Computed values

When Sb1 Te1 (Fm-3m) is calculated with r2SCAN+rVV10, the energy of formation is 0.03 eV/atom.